Relaxed structures from a DFT study of Si2H6 adsorbed on Si-terminated IrSi(011) (axes b < a < c) precovered with 5.1 F per nm²

They can include metastable forms and reference structures, such as a clean host or a free molecule. Learned potentials proposed many of the starting structures, and made any amorphous part.

A slab (F8H6Ir48Si50), relaxed in rev-vdW-DF2 with the first 48 atoms held:
112
Lattice="13.176 0 0 -5.5698 11.9409 0 0 0 27.5" pbc="T T F"
Si 6.923 2.416 6
Si -0.296 2.818 6
Si 2.237 5.401 6
Si 8.194 5.803 6
Si -2.449 8.386 6
Si 3.507 8.788 6
Si 6.04 11.371 6
Si -1.179 11.774 6
Ir 0.398 0.6 6.788
Ir 4.62 2.107 6.788
Ir 8.888 3.585 6.788
Ir -0.066 5.092 6.788
Ir 4.201 6.571 6.788
Ir 8.423 8.078 6.788
Ir -0.485 9.556 6.788
Ir 3.737 11.063 6.788
Ir 6.696 0.194 7.05
Ir 10.963 1.672 7.05
Ir 2.009 3.179 7.05
Ir 6.277 4.657 7.05
Ir -2.677 6.164 7.05
Ir 1.59 7.643 7.05
Ir 5.812 9.15 7.05
Ir -3.096 10.628 7.05
Si 2.703 0.961 7.837
Si 8.66 1.364 7.837
Si 11.193 3.947 7.837
Si 3.973 4.349 7.837
Si 6.506 6.932 7.837
Si -0.713 7.334 7.837
Si 1.82 9.917 7.837
Si 7.777 10.319 7.837
Si 12.434 0.724 8.916
Si 5.215 1.126 8.916
Si 7.747 3.709 8.916
Si 0.528 4.111 8.916
Si 3.061 6.694 8.916
Si 9.018 7.096 8.916
Si -1.625 9.68 8.916
Si 4.331 10.082 8.916
Ir 10.131 0.415 9.704
Ir 1.222 1.894 9.704
Ir 5.444 3.401 9.704
Ir 9.712 4.879 9.704
Ir 0.758 6.386 9.704
Ir 5.025 7.864 9.704
Ir -3.929 9.371 9.704
Ir 0.339 10.849 9.704
Ir 7.507 1.498 9.88
Ir 11.795 2.956 9.885
Ir 2.82 4.486 9.874
Ir 7.117 5.95 9.878
Ir -1.866 7.474 9.869
Ir 2.431 8.932 9.879
Ir 6.624 10.447 9.887
Ir -2.254 11.914 9.878
Si 3.518 2.264 10.69
Si -1.183 5.258 10.677
Si 4.822 5.628 10.692
Si 0.127 8.616 10.699
Si 2.616 11.228 10.71
Si -4.552 11.592 10.696
Si 9.465 2.652 10.756
Si 7.327 8.216 10.759
Si 0.127 2.077 11.917
Si 6.12 2.51 11.935
Si 8.608 5.092 11.918
Si 1.407 5.487 11.915
Si 3.926 8.072 11.913
Si -3.311 8.448 11.933
Si -0.743 11.05 11.93
Si 5.197 11.442 11.919
Ir 6.864 0.281 12.507
Ir 10.96 1.838 12.492
Ir 2.168 3.24 12.457
Ir 6.253 4.848 12.485
Ir -2.501 6.227 12.462
Ir 1.582 7.822 12.484
Ir 5.968 9.22 12.514
Ir -3.098 10.792 12.478
Ir 4.178 1.314 12.703
Ir -0.495 4.286 12.671
Ir 3.661 5.823 12.695
Ir -1.023 8.808 12.709
Ir 3.274 10.267 12.721
Ir 7.469 11.785 12.705
Ir 8.383 2.883 12.857
Ir 7.963 7.276 12.856
Si 9.076 0.613 13.603
Si 1.871 0.997 13.564
Si 4.343 3.608 13.56
Si 10.438 4.005 13.558
Si -0.318 6.588 13.57
Si 5.609 7.002 13.59
Si 8.175 9.606 13.609
Si 0.972 9.954 13.586
H 8.223 6.634 14.644
H 7.848 3.227 14.755
F 9.251 0.533 15.204
F 1.78 1.137 15.164
F 4.433 3.594 15.169
F 10.484 4.112 15.177
F -0.168 6.537 15.171
F 5.423 7.098 15.193
F 8.344 9.614 15.213
F 0.873 10.098 15.185
Si 8.371 6.136 16.123
Si 7.781 3.845 16.194
H 9.797 6.4 16.457
H 6.379 3.655 16.647
H 7.457 6.988 16.927
H 8.73 3.062 17.029

A slab (F8H6Ir48Si50), relaxed in rev-vdW-DF2 with the first 48 atoms held:
112
Lattice="13.176 0 0 -5.5698 11.9409 0 0 0 27.5" pbc="T T F"
Si 6.923 2.416 6
Si -0.296 2.818 6
Si 2.237 5.401 6
Si 8.194 5.803 6
Si -2.449 8.386 6
Si 3.507 8.788 6
Si 6.04 11.371 6
Si -1.179 11.774 6
Ir 0.398 0.6 6.788
Ir 4.62 2.107 6.788
Ir 8.888 3.585 6.788
Ir -0.066 5.092 6.788
Ir 4.201 6.571 6.788
Ir 8.423 8.078 6.788
Ir -0.485 9.556 6.788
Ir 3.737 11.063 6.788
Ir 6.696 0.194 7.05
Ir 10.963 1.672 7.05
Ir 2.009 3.179 7.05
Ir 6.277 4.657 7.05
Ir -2.677 6.164 7.05
Ir 1.59 7.643 7.05
Ir 5.812 9.15 7.05
Ir -3.096 10.628 7.05
Si 2.703 0.961 7.837
Si 8.66 1.364 7.837
Si 11.193 3.947 7.837
Si 3.973 4.349 7.837
Si 6.506 6.932 7.837
Si -0.713 7.334 7.837
Si 1.82 9.917 7.837
Si 7.777 10.319 7.837
Si 12.434 0.724 8.916
Si 5.215 1.126 8.916
Si 7.747 3.709 8.916
Si 0.528 4.111 8.916
Si 3.061 6.694 8.916
Si 9.018 7.096 8.916
Si -1.625 9.68 8.916
Si 4.331 10.082 8.916
Ir 10.131 0.415 9.704
Ir 1.222 1.894 9.704
Ir 5.444 3.401 9.704
Ir 9.712 4.879 9.704
Ir 0.758 6.386 9.704
Ir 5.025 7.864 9.704
Ir -3.929 9.371 9.704
Ir 0.339 10.849 9.704
Ir 7.508 1.502 9.877
Ir -1.373 2.958 9.876
Ir 2.821 4.489 9.875
Ir 7.118 5.944 9.879
Ir -1.865 7.472 9.879
Ir 2.431 8.928 9.879
Ir 6.628 10.459 9.883
Ir -2.265 11.91 9.887
Si 3.504 2.267 10.684
Si 9.51 2.642 10.702
Si -1.18 5.252 10.7
Si 4.816 5.631 10.701
Si 7.302 8.243 10.701
Si 0.134 8.611 10.704
Si 2.632 11.221 10.692
Si -4.584 11.605 10.765
Si 0.12 2.064 11.929
Si 6.09 2.497 11.923
Si 8.617 5.073 11.925
Si 1.396 5.478 11.93
Si 3.943 8.063 11.929
Si -3.287 8.462 11.918
Si -0.761 11.034 11.922
Si 5.236 11.455 11.94
Ir 6.849 0.255 12.458
Ir 10.945 1.85 12.493
Ir 2.164 3.244 12.462
Ir 6.269 4.83 12.484
Ir -2.521 6.23 12.48
Ir 1.591 7.813 12.485
Ir 5.978 9.223 12.5
Ir -3.093 10.794 12.519
Ir 4.174 1.305 12.689
Ir 8.352 2.838 12.709
Ir -0.523 4.284 12.708
Ir 3.67 5.822 12.714
Ir 7.962 7.271 12.703
Ir -1.015 8.797 12.716
Ir 3.291 10.269 12.704
Ir 7.494 11.797 12.879
Si 9.03 0.619 13.568
Si 1.918 1.033 13.591
Si 4.362 3.599 13.57
Si 10.35 3.992 13.588
Si -0.32 6.579 13.58
Si 5.666 6.967 13.586
Si 8.206 9.536 13.596
Si 0.985 9.956 13.574
H 7.152 11.863 14.705
F 9.095 0.601 15.178
F 1.887 1.226 15.197
F 4.513 3.561 15.17
F 10.254 4.126 15.188
F -0.156 6.55 15.179
F 5.575 7.114 15.185
F 8.373 9.4 15.197
F 0.899 10.099 15.173
H 11.463 1.328 16.19
H 5.559 10.83 16.188
Si 6.558 11.935 16.165
H -3.734 10.93 17.18
Si -4.855 11.746 17.713
H 1.173 1.178 18.064
H 7.742 11.089 18.923

A slab (F8H6Ir48Si50), relaxed in rev-vdW-DF2 with the first 48 atoms held:
112
Lattice="13.176 0 0 -5.5698 11.9409 0 0 0 27.5" pbc="T T F"
Si 6.923 2.416 6
Si -0.296 2.818 6
Si 2.237 5.401 6
Si 8.194 5.803 6
Si -2.449 8.386 6
Si 3.507 8.788 6
Si 6.04 11.371 6
Si -1.179 11.774 6
Ir 0.398 0.6 6.788
Ir 4.62 2.107 6.788
Ir 8.888 3.585 6.788
Ir -0.066 5.092 6.788
Ir 4.201 6.571 6.788
Ir 8.423 8.078 6.788
Ir -0.485 9.556 6.788
Ir 3.737 11.063 6.788
Ir 6.696 0.194 7.05
Ir 10.963 1.672 7.05
Ir 2.009 3.179 7.05
Ir 6.277 4.657 7.05
Ir -2.677 6.164 7.05
Ir 1.59 7.643 7.05
Ir 5.812 9.15 7.05
Ir -3.096 10.628 7.05
Si 2.703 0.961 7.837
Si 8.66 1.364 7.837
Si 11.193 3.947 7.837
Si 3.973 4.349 7.837
Si 6.506 6.932 7.837
Si -0.713 7.334 7.837
Si 1.82 9.917 7.837
Si 7.777 10.319 7.837
Si 12.434 0.724 8.916
Si 5.215 1.126 8.916
Si 7.747 3.709 8.916
Si 0.528 4.111 8.916
Si 3.061 6.694 8.916
Si 9.018 7.096 8.916
Si -1.625 9.68 8.916
Si 4.331 10.082 8.916
Ir 10.131 0.415 9.704
Ir 1.222 1.894 9.704
Ir 5.444 3.401 9.704
Ir 9.712 4.879 9.704
Ir 0.758 6.386 9.704
Ir 5.025 7.864 9.704
Ir -3.929 9.371 9.704
Ir 0.339 10.849 9.704
Ir -1.373 2.954 9.864
Ir 2.823 4.489 9.88
Ir 7.117 5.942 9.878
Ir -1.872 7.463 9.875
Ir 2.43 8.934 9.875
Ir 6.621 10.452 9.878
Ir -2.24 11.936 9.9
Ir 7.499 1.47 9.964
Si 3.519 2.281 10.677
Si 9.502 2.649 10.697
Si -1.178 5.245 10.697
Si 4.822 5.633 10.699
Si 7.308 8.234 10.697
Si 0.126 8.617 10.675
Si 2.608 11.209 10.743
Si -4.542 11.588 10.69
Si 0.131 2.072 11.91
Si 6.112 2.453 11.901
Si 8.597 5.044 11.94
Si 1.394 5.445 11.926
Si 3.913 8.077 11.93
Si -3.303 8.445 11.925
Si -0.699 11.04 11.922
Si 5.195 11.433 11.901
Ir 10.98 1.844 12.44
Ir 1.577 7.786 12.433
Ir 2.172 3.204 12.451
Ir 6.253 4.799 12.483
Ir -2.538 6.209 12.464
Ir 5.954 9.209 12.473
Ir -3.087 10.783 12.479
Ir 8.371 2.795 12.725
Ir -0.526 4.275 12.708
Ir 3.661 5.813 12.697
Ir 7.95 7.262 12.707
Ir -1.023 8.782 12.684
Ir 7.47 11.762 12.687
Ir 4.142 1.28 12.751
Ir 3.261 10.29 12.76
Ir 6.792 0.258 13.032
Si 9.188 0.611 13.615
Si 1.818 0.985 13.574
Si 4.344 3.611 13.577
Si 10.351 3.978 13.58
Si -0.342 6.573 13.566
Si 5.651 6.958 13.574
Si 8.161 9.557 13.572
Si 0.955 9.818 13.663
H 5.465 0.987 13.907
F 9.749 0.582 15.128
F 1.669 1.143 15.168
F 4.494 3.585 15.181
F 10.269 4.087 15.181
F -0.174 6.558 15.163
F 5.553 7.095 15.173
F 8.337 9.54 15.17
F 0.912 9.621 15.269
Si 6.687 0.602 15.545
H -1.704 11.047 15.597
H 6.982 2.058 15.743
H 2.193 11.74 16.18
Si -0.938 11.923 16.537
H 3.836 1.193 16.875
H -0.598 11.161 17.773

A slab (F8H6Ir48Si50), relaxed in rev-vdW-DF2 with the first 48 atoms held:
112
Lattice="13.176 0 0 -5.5698 11.9409 0 0 0 27.5" pbc="T T F"
Si 6.923 2.416 6
Si -0.296 2.818 6
Si 2.237 5.401 6
Si 8.194 5.803 6
Si -2.449 8.386 6
Si 3.507 8.788 6
Si 6.04 11.371 6
Si -1.179 11.774 6
Ir 0.398 0.6 6.788
Ir 4.62 2.107 6.788
Ir 8.888 3.585 6.788
Ir -0.066 5.092 6.788
Ir 4.201 6.571 6.788
Ir 8.423 8.078 6.788
Ir -0.485 9.556 6.788
Ir 3.737 11.063 6.788
Ir 6.696 0.194 7.05
Ir 10.963 1.672 7.05
Ir 2.009 3.179 7.05
Ir 6.277 4.657 7.05
Ir -2.677 6.164 7.05
Ir 1.59 7.643 7.05
Ir 5.812 9.15 7.05
Ir -3.096 10.628 7.05
Si 2.703 0.961 7.837
Si 8.66 1.364 7.837
Si 11.193 3.947 7.837
Si 3.973 4.349 7.837
Si 6.506 6.932 7.837
Si -0.713 7.334 7.837
Si 1.82 9.917 7.837
Si 7.777 10.319 7.837
Si 12.434 0.724 8.916
Si 5.215 1.126 8.916
Si 7.747 3.709 8.916
Si 0.528 4.111 8.916
Si 3.061 6.694 8.916
Si 9.018 7.096 8.916
Si -1.625 9.68 8.916
Si 4.331 10.082 8.916
Ir 10.131 0.415 9.704
Ir 1.222 1.894 9.704
Ir 5.444 3.401 9.704
Ir 9.712 4.879 9.704
Ir 0.758 6.386 9.704
Ir 5.025 7.864 9.704
Ir -3.929 9.371 9.704
Ir 0.339 10.849 9.704
Ir 7.508 1.501 9.879
Ir -1.372 2.958 9.879
Ir 2.826 4.49 9.884
Ir 7.108 5.939 9.886
Ir -1.865 7.472 9.877
Ir 2.431 8.929 9.876
Ir 6.624 10.458 9.875
Ir -2.255 11.915 9.879
Si 3.498 2.274 10.7
Si 9.507 2.641 10.704
Si -1.171 5.25 10.694
Si 7.307 8.237 10.685
Si 0.138 8.612 10.7
Si 2.623 11.221 10.699
Si -4.558 11.601 10.701
Si 4.79 5.635 10.765
Si 0.139 2.095 11.93
Si 6.088 2.49 11.915
Si 8.612 5.064 11.922
Si 1.432 5.484 11.941
Si 3.922 8.03 11.931
Si -3.286 8.466 11.924
Si -0.756 11.043 11.924
Si 5.198 11.448 11.93
Ir 6.852 0.259 12.479
Ir 10.964 1.843 12.486
Ir 2.175 3.251 12.502
Ir 6.28 4.824 12.518
Ir -2.525 6.226 12.458
Ir 1.571 7.819 12.493
Ir 5.965 9.214 12.461
Ir -3.106 10.8 12.483
Ir 4.159 1.299 12.7
Ir 8.358 2.826 12.717
Ir -0.512 4.301 12.71
Ir 7.973 7.275 12.692
Ir -1.023 8.809 12.704
Ir 3.279 10.254 12.707
Ir 7.472 11.792 12.714
Ir 3.689 5.82 12.879
Si 9.052 0.608 13.579
Si 1.863 0.996 13.585
Si 4.411 3.56 13.589
Si 10.356 3.986 13.575
Si -0.345 6.594 13.57
Si 5.714 7.004 13.595
Si 8.162 9.57 13.57
Si 0.977 9.96 13.586
H 3.359 5.816 14.703
F 9.215 0.579 15.179
F 1.774 1.144 15.185
F 4.595 3.418 15.192
F 10.269 4.129 15.175
F -0.291 6.608 15.181
F 5.663 7.21 15.196
F 8.314 9.534 15.17
F 0.878 10.095 15.187
H 1.564 4.92 16.043
Si 2.711 5.864 16.141
H 2.248 7.277 16.246
H 5.71 5.335 17.17
Si 4.335 5.206 17.717
H 4.05 3.8 18.112
H 4.17 6.104 18.898
